Simulation summary

According to harmonic transition-state theory on RPBE//rev-vdW-DF2, the elementary step AlF2I* → AlFI* + F* on the Al-terminated (110) surface of γ-TiAl has a log10 of the forward rate constant in s⁻¹ (200 °C) of 6.9, a log10 of the forward rate constant in s⁻¹ (300 °C) of 8.0, a log10 of the forward rate constant in s⁻¹ (400 °C) of 8.8, a log10 of the backward rate constant in s⁻¹ (300 °C, per site at unit coverages) of 11.3 and a log10 of the reaction probability per collision from the gas (300 °C) of 0.0.
According to PBE0-D3(BJ)/SMD//B3LYP-D4, the aqueous cleavage of the Zr-O bond of Zr(OH)2F-OZr(OH)3 (a cluster model of ZrO2) by HF (3 further explicit waters, etchant at 1 mol/L, a path on which the metal first binds the new group) (remark: this method missed its lab check; another path, with a much lower barrier, may be taken instead; the metal has fewer neighbors than in many solids, so may react far more easily than its film; the metal may hold too few waters; ωB97M-V's barriers on metals are below measured ones; forms with a further bridge, which can be much lower, were left out) has a Gibbs energy barrier at 25 °C (largest rise from the reactants or any minimum reached first) of 36.8 kJ/mol and a log10 of the Eyring rate per bond in s⁻¹ (25 °C, 1 mol/L of etchant) of 6.3.
According to r2SCAN, SiO2 (P3_121, trigonal) (α-quartz structure, in tension along [10-10], other stresses relaxed) (remark: past the peak, where the crystal may have given way) has a volume change (at 45% tensile strain) of 11.4 %.
According to harmonic transition-state theory on rev-vdW-DF2, the reaction of adsorbed H2 with adsorbed F to form adsorbed HF and adsorbed H on molybdenum (111) (remark: this method missed its lab check on barriers; only an estimate, as no saddle converged) has a log10 of the forward rate constant in s⁻¹ (200 °C, per site at unit coverages) of 6.0, a log10 of the forward rate constant in s⁻¹ (300 °C, per site at unit coverages) of 7.3, a log10 of the forward rate constant in s⁻¹ (400 °C, per site at unit coverages) of 8.1 and a log10 of the backward rate constant in s⁻¹ (300 °C, per site at unit coverages) of 12.7.
At the ωB97M-V/SMD//B3LYP-D4 with no outer waters level, the ligand exchange reaction [Au(H2O)4]³⁺ + C2H3O2⁻ → [Au(C2H4O2)(OH)(H2O)2]²⁺ + H2O in water (ligand, in any protonation state: acetate) (remark: this method missed its lab check; the method's mean absolute error on like measurements is 8.1 log units) shows a log10 of the binding constant at 25 °C of 27.3 and a standard Gibbs energy of reaction at 25 °C of -156.0 kJ/mol.
At the r2SCAN+rVV10 level, antipolar orthorhombic (Pbca) HfO2 with Zr on 75% of the cation sites, with the dopants filling adjacent cation planes in turn, normal to the polar phase's a axis (stress-free, Zr24Hf8O64 cell) shows a mean Bader charge of Zr of 2.69 e, a mean Bader charge of Hf of 2.73 e and a mean Bader charge of O of -1.35 e.
At the rev-vdW-DF2 level, the dissociation of adsorbed CH2C(CH2)NCH into adsorbed CH2C(CH2)N and CH on the Si-terminated CoSi2(111) surface (remark: this method missed its lab check) shows an activation barrier from the adsorbed reactant of 0.86 eV.
At the a collision-limit estimate on ωB97M-V//PBE0-D3(BJ) level, the gas-phase reaction InCl(NMe2)2 → In(NMe2)2 + Cl (remark: not checked against measurements; a structure keeps a stray imaginary mode) shows a log10 of an upper bound on the high-pressure rate constant in s⁻¹ (200 °C) of -27.3, a log10 of an upper bound on the high-pressure rate constant in s⁻¹ (300 °C) of -19.5 and a log10 of an upper bound on the high-pressure rate constant in s⁻¹ (400 °C) of -14.0.
At the r2SCAN level, an In atom (bonded to 5 O; 2.71 Å from the defect) at an O vacancy holding one H (charge +1; as H on metal; the missing O was bonded to 2 In and 1 Zn; nearest metals Zn at 1.8 Å, In at 2.1 Å, Zn at 2.7 Å, In at 2.7 Å and Zn at 2.9 Å) in amorphous ternary oxide containing indium and zinc in a mole ratio of 1 to 3 (remark: not checked against measurements; a learned potential made the glass; includes a lasting rearrangement of the glass; without the cell's charged background, about 0.2 eV higher per unit of positive charge; with the core hole its sign may differ) shows an initial-state In 1s binding-energy shift (relative to its element's mean in the defect-free film) of 0.11 eV and an initial-state In 1s binding-energy shift (relative to the same atom without the defect) of 0.42 eV.
At the DD-r2SCAN + one-dimensional multiphonon theory with HSE06 coupling level, a silicon–nitrogen divacancy (V_Si–V_N) in beta-Si3N4 (on the N site with 3 Si neighbours at a mean 1.73 Å, net spin 1 μB at charge -2 and 0 μB at charge -3) (remark: one charge is never the lowest (negative U); from an extrapolated curve; other routes probably dominate; such values missed their lab check badly, and real capture can be far faster) shows a direct multiphonon capture cross-section at 300 K (hole capture at charge -3) of 5.6e-23 cm².
According to ωB97M-V//r2SCAN+rVV10, the reaction SiCl2(g) + H* → SiHCl2* (insertion in a surface bond) at a surface Si atom on H-covered 4H-SiC(0001) (0.98 nm² cell) (remark: not checked against measurements) has an adsorption energy before reaction (negative if bound) of -0.31 eV and a reaction energy (from the separated reactants to the product) of -1.14 eV.
At the r2SCAN-D4//ωB97X-D3(BJ) level, the gas-phase dissociative ionization e⁻ + TiF4(NHMe2) → TiF3(NHMe2)⁺ + F + 2 e⁻ (remark: not checked against measurements) shows a thermochemical threshold energy at 0 K of 12.24 eV.
At the r2SCAN+rVV10 with PBEsol's Born charges and ε∞ level, the 8-formula-unit anatase TiO2 supercell with 7 Sn substituted for Ti (one quasi-random cell, stress-free, space group P-42m, the ideal anatase cell's axes a ≤ b, single domain at 0 K and fixed strain) (remark: this method missed its lab check) shows a permittivity between fields of ±1 MV/cm (along b) of 12.1, a polarization induced by 1 MV/cm (along b) of 0.98 μC/cm² and an energy density stored at 1 MV/cm (along b) of 0.49 J/cm³.
According to r2SCAN+rVV10, a surface Ta atom (bonded to 5 N, and to S of the adsorbate; 0.6 Å below the adsorbate-free surface's top heavy atom; one of 2 alike) beside reacted H2S (split into SH (on Ta) and H (on Ta)) on bare, distorted (100) surface of cubic TaN (coverage 0.65 per nm²) (remark: the thin slab distorts; the surface is metastable, as it has a lower form; other products may be lower) has a shortest bond length Ta-N of 2.20 Å, a longest bond length Ta-N of 2.40 Å and a bond length Ta-S (to the adsorbate) of 2.62 Å.
At the transition-state theory with Eckart tunneling on ωB97M-V//ωB97X-D3(BJ) level, the gas-phase abstraction pathway from SiCl4 + CH3 to SiCl3 + CH3Cl shows a log10 of the rate constant in cm³ molecule⁻¹ s⁻¹ (100 °C, high-pressure limit) of -30.7, a log10 of the rate constant in cm³ molecule⁻¹ s⁻¹ (200 °C, high-pressure limit) of -26.7, a log10 of the rate constant in cm³ molecule⁻¹ s⁻¹ (300 °C, high-pressure limit) of -24.2 and a log10 of the rate constant in cm³ molecule⁻¹ s⁻¹ (400 °C, high-pressure limit) of -22.4.
According to r2SCAN, an In atom (bonded to 6 O at 2.08 to 2.32 Å) in a-In–Ga–Zn–O with cation ratio In:Ga:Zn = 10:1:1 (defect-free, quenched sample 2) (remark: such values missed their lab check, which had only other elements; a learned potential made the glass) has a quadrupole coupling C_Q of ¹¹⁵In of 250 MHz and a field-gradient asymmetry η of 0.75.
At the HSE06 ΔSCF on r2SCAN+rVV10 geometries level, a Si atom (bonded to H and 3 N, and to O of the surface) of intact adsorbed SiH(NMe2)3 on amorphous InGaZnO4 with a surface OH density of 6.9 nm⁻² (coverage 0.86 per nm²) (remark: its lab check passed, but had no case like this; one small patch, and a learned potential made the glass; the surface is metastable, as it has a lower form; at best metastable, as a reacted form is lower) shows a core-level Si 2p3/2 binding energy (from the vacuum level of the adsorbate-free surface, calibrated to one measured line) of 106.18 eV.
At the rev-vdW-DF2 level, 1H-NbS2 monolayer, free-standing, with one top-side S point vacancy and one Ga atom (remark: not checked against measurements) shows a barrier to pass through the sheet from where it lands (from above) of 3.12 eV and a barrier to pass through the sheet from where it lands (from below) of 3.38 eV.
At the RPBE//r2SCAN+rVV10 level, the etch reaction 1/2 Y2O3(s) + 3 HCl(g) + TMEDA(g) → YCl3(TMEDA)(g) + 1.5 H2O(g) (TMEDA = tetramethylethylenediamine) of Y2O3 bulk (Ia-3) (remark: only r2SCAN+rVV10 has a lab check's verdict) shows an overall reaction energy per atom removed of -1.35 eV.
At the r2SCAN-D4/SMD//B3LYP-D4 level, the reaction of Si(OH)3-OH with H3PO4 in water that breaks the Si-O bond (3 further explicit waters, etchant at 1 mol/L, associative path) (remark: this method missed its lab check) shows a Gibbs energy of the product complex relative to the separated reactants (25 °C) of 5.2 kJ/mol.
According to HSE06 on r2SCAN geometries, an O vacancy (charge +1; the missing O was bonded to 1 In and 3 Zn; nearest metals In at 2.0 Å, Zn at 2.4 Å, Zn at 2.5 Å, Zn at 2.7 Å and Zn at 3.7 Å) in a-In–Ga–Zn–O with cation ratio In:Ga:Zn = 5:1:6 (remark: not checked against measurements; a learned potential made the glass; this form is never the stable one in HSE06) has a standard deviation of the whole ESR pattern from In, Ga and H hyperfine splittings of 489.1 mT, a standard deviation of the whole ESR pattern from In, Ga and H hyperfine splittings (without the nucleus that adds most) of 12.0 mT and a participation ratio of the spin (as a share of a cell of about 160 atoms) of 0.026.
At the r2SCAN level, the Σ25 (534)[11-2] symmetric tilt grain boundary in CsCl-type NiAl shows a shortest Al-Al distance of 2.65 Å, a shortest Al-Ni distance of 2.30 Å and a shortest Ni-Ni distance of 2.39 Å.
According to r2SCAN+rVV10, the 4-formula-unit SrTiO3 perovskite supercell with 1 Ba substituted for Sr ((110) film at 0% biaxial strain, space group Pm) (remark: not checked against measurements; for one orientation of the dopants) has a largest displacement of O from its ideal site of 0.05 Å.
At the r2SCAN+rVV10//rev-vdW-DF2 level, the reaction cyclo[CH(Si)CHCHCHCH]* → (Cp)* + Si* on Si-terminated TaSi2(10-12) (remark: not checked against measurements) shows a reaction energy (each species adsorbed separately) of 0.28 eV.